Calculated properties

* La$_2$ScVO$_6$ in P4/mmm, #123: GGA-PBE density of states within about 0.2 eV of the Fermi level 0.275 states/eV per atom, spin polarisation near the Fermi level 94.58 %, largest spin moment on one atom 1.897 μB
* PtSSe in C2/m: optB88-vdW (remark: doubtful) density of states within about 0.2 eV of the Fermi level 0.064 states/eV per atom
* GdGaGe in P$\bar{6}$m2, #187: r²SCAN (remark: doubtful) density of states within about 0.2 eV of the Fermi level 0.273 states/eV per atom, spin polarisation near the Fermi level -21.05 %
* SrCaMn2O6 in Fm-3m: GGA-PBEsol (remark: not the ground state; doubtful) density of states within about 0.2 eV of the Fermi level 0.242 states/eV per atom, spin polarisation near the Fermi level 96.12 %
* HfZrNbN$_3$ in Imm2, #44, +2% [100] uniaxial strain: GGA-PBE density of states within about 0.2 eV of the Fermi level 0.314 states/eV per atom, energy relative to the unstrained cell 5.009 meV/atom, uniaxial stress, positive in tension 6.981 GPa
* gamma TiAl, at a pressure of 3 GPa: GGA-PBE density of states within about 0.2 eV of the Fermi level 0.891 states/eV per atom, mean Fermi velocity 3.709 10⁵ m/s
* ZnPdSr₂Si₆ in Cm, at 10 GPa: revPBE density of states within about 0.2 eV of the Fermi level 0.223 states/eV per atom
* monoclinic HfSSnTe₃ in #6: PBE+D3(BJ) (remark: doubtful) density of states within about 0.2 eV of the Fermi level 0.267 states/eV per atom